First-principles data

An O atom (bonded to 1 Ga and 3 Zn; 3.92 Å from the defect) at interstitial H (charge +1; as a hydroxyl; nearest metals Ga at 2.3 Å, Zn at 2.4 Å, Zn at 2.5 Å, Zn at 2.6 Å and In at 3.1 Å) in amorphous In-Ga-Zn oxide (In:Ga:Zn = 1:1:2) was studied in HSE06 on r2SCAN geometries (remark: such values missed their lab check; a learned potential made the glass), where its ¹⁷O quadrupolar coupling constant C_Q equals 3.33 MHz.

rutile TiO2 with 4 Ga for Ti and 4 Ta for Ti in 8 formula units (lowest arrangement found, stress-free, space group P-421m) was studied in r2SCAN+rVV10 (remark: not checked against measurements), where its fractional contribution of oxygen to the valence band edge equals 0.99, its normalized projection of the CBM onto Ta atoms equals 0.71, its normalized projection of the CBM onto Ga atoms equals 0.23 and its normalized projection of the CBM onto O atoms equals 0.06.